First-principles data

According to r2SCAN+rVV10, the band of the O-H stretch of OH bonded to Si (mixed with the O-H stretch of OH bonded to B and Hf; 2 modes per cell) at the reacting site after the step B-O-H* + HfCl4 → B-O-HfCl3* + HCl (earlier: BCl3 binds at O-H and loses Cl as HCl, then H2O replaces the grafted group's Cl with OH, releasing HCl (twice)) on α-cristobalite SiO2(101) with 4.9 single silanols per nm² (1.6 nm² cell) (remark: not checked against measurements; the product may have lower forms) has an IR intensity per cell with the field normal to the surface of 13 km/mol.